- Sr$_4$NiSn$_8$ (space group Pmm2): r²SCAN mean Bader charge (Sr) 1.32 e, mean Bader charge (Ni) -0.57 e, mean Bader charge (Sn) -0.59 e
- La$_2$RuRh$_3$Ge$_4$ (space group P-4m2): r²SCAN elastic constant (C11) 227 GPa, elastic constant (C12) 96.3 GPa, elastic constant (C13) 85.1 GPa, elastic constant (C33) 168 GPa, elastic constant (C44) 78.4 GPa, elastic constant (C66) 97.8 GPa
- ScMg$_2$Ag (space group Cmcm): r²SCAN plasma frequency 3.65 eV, rms Fermi velocity 3.98 ×10⁵ m/s, resistivity times mean free path 15.8 ×10⁻¹⁶ Ω m², lowest plasma frequency 3.60 eV, highest plasma frequency 3.67 eV, resistivity times mean free path along best axis 15.2 ×10⁻¹⁶ Ω m²
- C6H6AgLiN4 (space group P21/c): r²SCAN+rVV10 electron density of states mass 2.4 m_e, effective density of conduction states at 300 K 9.2e+19 per cm³, distance to the next conduction band 0.00 eV, hole mass 2.5 m_e, hole density of states mass 5.5 m_e, effective density of valence states at 300 K 3.3e+20 per cm³
- NiRhF$_6$ (space group R-3): r²SCAN+U elastic constant (C11) 78.0 GPa, elastic constant (C12) 5.2 GPa, elastic constant (C13) 40.1 GPa, elastic constant (C33) 106 GPa, elastic constant (C44) 53.7 GPa, elastic constant (C14) -23.5 GPa
- Ba2CaCu2ZnO6 (space group P4/mmm): r²SCAN energy of formation -1.99 eV per atom
- Ba$_3$BiO$_6$ (space group P2$_1$/c): r²SCAN mean Bader basin volume (Ba) 24.4 Å³, mean Bader basin volume (Bi) 12.6 Å³, mean Bader basin volume (O) 16.3 Å³
- FeIn$_2$S$_4$ (space group Fd-3m): r²SCAN shear modulus 30.3 GPa, Young's modulus 80.3 GPa, Poisson ratio 0.33, density 4.56 g/cm³, hydrostatic bulk modulus 77.1 GPa, universal anisotropy index 0.91 [experiment: density = 4.59 g/cm³ (indite, given as specific gravity)]
- Mg2ZnBi2 (space group Ibam): r²SCAN+rVV10 mean Bader charge (Mg) 1.52 e, mean Bader charge (Zn) -0.13 e, mean Bader charge (Bi) -1.45 e
- TiCu$_7$Al$_5$ (space group Imm2): r²SCAN plasma frequency 4.22 eV, rms Fermi velocity 5.36 ×10⁵ m/s, resistivity times mean free path 15.8 ×10⁻¹⁶ Ω m², lowest plasma frequency 3.76 eV, highest plasma frequency 5.03 eV, resistivity times mean free path along best axis 11.3 ×10⁻¹⁶ Ω m²
- HoP$_3$O$_9$ (space group Cc): r²SCAN hole mass (at 7° from c) 4.6 m_e, hole mass (at 7° from the normal to the bc plane) 8.1 m_e, hole mass (along b) 21 m_e
- Sr8Mn3RuO16 (space group I4/mmm): r²SCAN+U volume 13.3 Å³ per atom